Task: estimate the PET-MAD-S 1.6 (machine-learned potential) result for AuMg4 in I4/mmm (remark: doubtful: it relaxed to a cell whose proportions differ from the given one's by over 8%).
Answer: formation enthalpy -0.25 eV per atom

Task: estimate the SevenNet-l3i5 (machine-learned potential) result for tetragonal CdSnSe2 in P4/mmm.
Answer: formation enthalpy -0.45 eV per atom

Task: estimate the optB88-vdW result for AgCu5 in Pmmm (remark: doubtful: it includes the strain energy of another functional's geometry).
Answer: formation enthalpy 0.06 eV per atom

Q: What does AM05 give for half-Heusler ZrRuTe?
A: The formation enthalpy is -0.69 eV per atom.

Q: What does WC give for tetragonal Al2CS in I-42d?
A: The formation enthalpy is -0.60 eV per atom.

Q: What does vdW-DF2 give for Ba2ScAsS6 in Fm-3m?
A: The formation enthalpy is -1.58 eV per atom.

Q: What does SCAN give for V2Pd in P4/nmm (remark: doubtful: it includes the strain energy of another functional's geometry)?
A: The formation enthalpy is -0.23 eV per atom.

Q: What does MACE-MPA-0 (machine-learned potential) give for monoclinic PbNb2O6 in C2/m?
A: The formation enthalpy is -2.47 eV per atom.

Q: What does r²SCAN give for LaCu3 in R-3m?
A: The formation enthalpy is -0.14 eV per atom.

Task: estimate the r2SCAN+SOC result for Ba2N2I in C2/c (remark: doubtful: it includes the strain energy of another functional's geometry).
Answer: formation enthalpy -1.24 eV per atom

Task: estimate the PET-OMAD-S (machine-learned potential) result for Nb2Si3C5 in R3m.
Answer: formation enthalpy -0.01 eV per atom

Q: What does RPA@r2SCAN give for rhombohedral KInO2 in R-3m?
A: The formation enthalpy is -1.85 eV per atom.

Q: What does GGA-PBEsol give for tetragonal Rb2PdH2 in I4/mmm?
A: The formation enthalpy is -0.23 eV per atom.

Task: estimate the r²SCAN result for orthorhombic PtNiGe2 in Pmc21.
Answer: formation enthalpy -0.37 eV per atom

Task: estimate the r²SCAN result for tetragonal GaAlPN in P-4m2.
Answer: formation enthalpy -0.62 eV per atom

Task: estimate the HSE06 result for cubic ZrPtZn2 in F-43m (remark: doubtful: it includes the strain energy of another functional's geometry).
Answer: formation enthalpy -0.70 eV per atom

Q: What does GGA-PBEsol give for orthorhombic Zr3VN4 in Pmm2?
A: The formation enthalpy is -1.61 eV per atom.

Task: estimate the RPA@r2SCAN result for orthorhombic Ca2Pd4SiGeAs2 in Amm2.
Answer: formation enthalpy -0.76 eV per atom

Q: What does GGA-PBEsol give for tetragonal FeRh2In in P4/mmm?
A: The formation enthalpy is -0.19 eV per atom.

Task: estimate the PET-OMAD-S (machine-learned potential) result for orthorhombic Ga3AsN2 in Cmc21.
Answer: formation enthalpy -0.35 eV per atom

Task: estimate the r²SCAN result for cubic Ti2NbGa in Fm-3m.
Answer: formation enthalpy -0.29 eV per atom

Task: estimate the r²SCAN result for In2As in P63/mmc.
Answer: formation enthalpy 0.03 eV per atom

Task: estimate the GGA-PBEsol result for rhombohedral Al6Si5 in R-3c.
Answer: formation enthalpy 0.12 eV per atom

Q: What does RPA@r2SCAN give for tetragonal NbCu in P4/mmm?
A: The formation enthalpy is 0.11 eV per atom.

Task: estimate the LDA result for orthorhombic Na2AgCl3 in Immm (remark: doubtful: it includes the strain energy of another functional's geometry).
Answer: formation enthalpy -1.46 eV per atom

Task: estimate the r²SCAN result for tetragonal Ga4AlN5 in I-4.
Answer: formation enthalpy -0.84 eV per atom

Task: estimate the SG4 result for orthorhombic Na2LiZr3Rh3Sn3 in Imm2.
Answer: formation enthalpy -0.57 eV per atom

Q: What does GGA-PBEsol give for cubic Sr3InO in Pm-3m?
A: The formation enthalpy is -1.35 eV per atom.

Q: What does r2SCAN+rVV10 give for tetragonal Y3PtNi2 in P4/mmm?
A: The formation enthalpy is -0.64 eV per atom.

Task: estimate the SevenNet-l3i5 (machine-learned potential) result for hexagonal Pd6GeSi2 in P-6.
Answer: formation enthalpy -0.65 eV per atom

Q: What does GGA-PBEsol give for RuPtAgAl in F-43m?
A: The formation enthalpy is -0.15 eV per atom.

Q: What does TPSS give for monoclinic Pb3Se2Te in P21/m (remark: doubtful: it includes the strain energy of another functional's geometry)?
A: The formation enthalpy is -0.52 eV per atom.